{"compound": "tetragonal In5AgCu3", "space_group": "I-4m2, tetragonal", "method": "SCAN+rVV10", "R at 589 nm [%]": 71.21, "589 nm refractive index": 1.953, "extinction coefficient at 589 nm": 4.291, "193 nm refractive index": 0.665, "extinction coefficient at 193 nm": 1.721}
{"compound": "monoclinic Pt2NbSe6", "space_group": "C2/m, monoclinic", "method": "r2SCAN+D3(BJ)", "R at 589 nm [%]": 42.34, "589 nm refractive index": 3.869, "extinction coefficient at 589 nm": 1.770, "193 nm refractive index": 1.855, "extinction coefficient at 193 nm": 1.676}
{"compound": "cubic Sn8Pt3Pd", "space_group": "Pm-3m, cubic", "method": "DFT-PBEsol", "R at 589 nm [%]": 59.29, "extinction coefficient at 589 nm": 3.663, "extinction coefficient at 193 nm": 2.276}
{"compound": "ZrV2Ti3Ge2Si", "space_group": "Amm2", "method": "DFT (r2SCAN)", "R at 589 nm [%]": 54.98, "589 nm refractive index": 2.523, "extinction coefficient at 589 nm": 3.163, "193 nm refractive index": 1.736, "extinction coefficient at 193 nm": 2.150}
{"compound": "cubic In12Mn", "space_group": "Im-3, cubic", "method": "DFT (r2SCAN)", "R at 589 nm [%]": 85.47, "589 nm refractive index": 1.514, "extinction coefficient at 589 nm": 5.946, "193 nm refractive index": 0.215, "extinction coefficient at 193 nm": 1.869}
{"compound": "trigonal Sc2C", "space_group": "P-3m1, trigonal", "system": "at 4 GPa", "method": "DFT (r2SCAN)", "R at 589 nm [%]": 33.86, "589 nm refractive index": 2.931, "extinction coefficient at 589 nm": 1.508, "193 nm refractive index": 1.915, "extinction coefficient at 193 nm": 1.607}
{"compound": "Ag2ZnSnSTe3", "space_group": "Cm", "method": "v2-sregTM", "R at 589 nm [%]": 27.82, "589 nm refractive index": 3.062, "extinction coefficient at 589 nm": 0.684, "193 nm refractive index": 1.491, "extinction coefficient at 193 nm": 2.097}
{"compound": "t-Se", "system": "+4.5% shear strain between [11-20] and [0001]", "method": "mBJ", "R at 589 nm [%]": 28.48, "589 nm refractive index": 3.257, "extinction coefficient at 589 nm": 0.306, "193 nm refractive index": 1.881, "extinction coefficient at 193 nm": 0.908, "lab value": "unstrained Se (trigonal, P3121): refractive index = 2.78 (in the basal plane, 300 K, from 9 to 23 um)"}
{"compound": "orthorhombic PbSe2", "space_group": "Pbcn, orthorhombic", "method": "DFT-PBEsol", "R at 589 nm [%]": 40.12, "589 nm refractive index": 3.603, "193 nm refractive index": 0.838, "extinction coefficient at 193 nm": 1.706}
{"compound": "trigonal OsMoKO6", "space_group": "P312, trigonal", "system": "on the lattice of KCrOsO6", "method": "DFT-PBEsol", "R at 589 nm [%]": 13.41, "589 nm refractive index": 2.113, "extinction coefficient at 589 nm": 0.264, "193 nm refractive index": 2.051, "extinction coefficient at 193 nm": 0.464}
{"compound": "orthorhombic Al3Fe5", "space_group": "Cmmm, orthorhombic", "method": "DFT-PBEsol", "R at 589 nm [%]": 57.78, "589 nm refractive index": 3.260, "193 nm refractive index": 1.839}
{"compound": "tetragonal Ga2CuTe4", "space_group": "P-42m, tetragonal", "method": "DFT (LDA)", "R at 589 nm [%]": 31.79, "589 nm refractive index": 3.304, "extinction coefficient at 589 nm": 0.922, "193 nm refractive index": 1.468, "extinction coefficient at 193 nm": 2.173}